Computed values

cubic CdZn3S4 (P-43m)
functional: PBEsol
remark: without LO-TO splitting
top zone-centre optical mode: 319 cm-1

full-Heusler AlFe2Nb, +2% biaxial strain in (110), no Poisson relaxation
functional: HSE06
theoretical smallest valence-to-conduction band gap at the same k-point: 1.021 eV
ΔE vs. the undeformed cell: 16.78 meV atom⁻¹
direction-averaged in-plane stress σip (positive for tension): 10.55 GPa

hexagonal HgP2 (P63/mmc)
functional: HSE06+D3(BJ)
elastic modulus C33: 42.00 GPa
elastic modulus C44: 8.92 GPa
polycrystalline Poisson's ratio ν (Hill average): 0.235

tetragonal ZnRb2GeSe4 (I-42m), under biaxial strain of -3% in the (100) plane
functional: HSE06
theoretical electronic band gap: 2.64 eV

tetragonal Zn4S2SeTe (I-4)
functional: rSCAN
orientationally averaged effective hole mass (harmonic average): 0.384 m₀

Ti3IrCo2 (P4/mmm)
functional: HSE06
remark: doubtful
volume per atom: 14.0 Å³ per atom

La2AlSi2 (Immm)
functional: PBEsol
remark: without LO-TO splitting
top zone-centre optical mode: 316 cm-1

monoclinic NiFeCo2Zr2 (C2/m)
functional: PBEsol
net magnetization: 0.39 μ_B/atom

rhombohedral Sn3AsO4F3 (R3)
functional: PBEsol
incompressibility: 12 GPa

rhombohedral HfS2 (R-3m), -1% [0001] uniaxial strain
functional: SevenNet-l3i5+D3(BJ) (machine-learned potential)
volume per atom: 21.9 Å³ per atom

Y3CuZn2 (P4/mmm)
functional: PBEsol
DOS within ~0.2 eV of EF: 0.974 states/eV per atom
VRH shear modulus G: 34.32 GPa
Young's modulus (Voigt–Reuss–Hill average): 88.50 GPa
elastic modulus C11: 105.6 GPa
elastic modulus C12: 55.07 GPa
elastic modulus C13: 51.56 GPa

cubic Ge2Si (Fm-3m)
functional: MACE-MPA-0 (machine-learned potential)
volume per atom: 19.5 Å³ per atom

monoclinic LaAg5Ba2Se5S (Cm), under biaxial strain of +1% in the (010) plane
functional: HSE06
theoretical smallest valence-to-conduction band gap at the same k-point: 2.048 eV

orthorhombic VHfGe2 (Imm2)
functional: WC
DOS within ~0.2 eV of EF: 0.897 states/eV per atom
average Fermi velocity: 2.283 10⁵ m/s

chalcopyrite ZnSiP2 (I-42d), +1.5% biaxial strain in the (001) plane, other dimensions held
functional: r²SCAN
ΔE vs. the undeformed cell: 5.256 meV atom⁻¹
direction-averaged in-plane stress σip (positive for tension): 2.974 GPa

anticotunnite Li2S, -1.5% biaxial strain in (100), no Poisson relaxation
functional: HSE06+BSE
589 nm refractive index with excitonic contributions included: 2.392